According to MACE-MPA-0 (machine-learned potential), intermetallic NiCuAl [Imma] (remark: without LO-TO splitting) has a top zone-centre optical mode of 398 1/cm. According to BEEF-vdW, iridium ruthenium oxide (IrRuO₃) [Pm3̄m] (remark: doubtful; without LO-TO splitting) has a top zone-centre optical mode of 517 1/cm. According to HSE, Cu9Hg2Ge [P4/mmm] (remark: without LO-TO splitting) has a top zone-centre optical mode of 204 1/cm. At the PET-OMat-S (machine-learned potential) level, intermetallic Ru₂Ir₉Co [P4/mmm] (remark: without LO-TO splitting) shows a top zone-centre optical mode of 220 1/cm. At the BEEF-vdW level, Li₂GeI₄ [I4/mmm] (remark: without LO-TO splitting) shows a top zone-centre optical mode of 312 1/cm. At the PET-OMat-S (machine-learned potential) level, intermetallic Cu₂InSn [Pmc2₁] (remark: without LO-TO splitting) shows a top zone-centre optical mode of 191 1/cm. According to r²SCAN, an atomically thin sheet of tungsten disulfide (+0.5% biaxial strain in its plane) (remark: without LO-TO splitting) has a top zone-centre optical mode of 435 1/cm. At the PET-OMat-S (machine-learned potential) level, Na₂SiSTe₂ [I4mm] (remark: without LO-TO splitting) shows a top zone-centre optical mode of 553 1/cm. According to LDA, intermetallic MnFeHfGa₂ [I4̄m2] (remark: without LO-TO splitting) has a top zone-centre optical mode of 307 1/cm. At the MACE-MPA-0 (machine-learned potential) level, intermetallic Mo₂Co₃Al [Cmmm] (remark: without LO-TO splitting) shows a top zone-centre optical mode of 384 1/cm. According to MACE-MPA-0 (machine-learned potential), Ba2BiPO2Te3 [Cm] (remark: without LO-TO splitting) has a top zone-centre optical mode of 854 1/cm. At the MACE-MPA-0 (machine-learned potential) level, vanadium molybdenum carbide (V₃MoC₄) [P4/mmm] (remark: without LO-TO splitting) shows a top zone-centre optical mode of 639 1/cm. At the GGA-PBEsol level, cesium uranate [I4/mmm] (remark: without LO-TO splitting) shows a top zone-centre optical mode of 661 1/cm. At the MACE-MPA-0 (machine-learned potential) level, Ta4Ni [I4/m] (remark: without LO-TO splitting) shows a top zone-centre optical mode of 123 1/cm. According to MACE-MPA-0+D3(BJ) (machine-learned potential), strontium orthosilicate [I4/mmm] (remark: without LO-TO splitting) has a top zone-centre optical mode of 604 1/cm. At the PET-MAD-S 1.6 (machine-learned potential) level, MgAt2 [I-42d] (remark: doubtful: it relaxed to a cell whose proportions differ from the given one's by over 8%; without LO-TO splitting) shows a top zone-centre optical mode of 233 1/cm.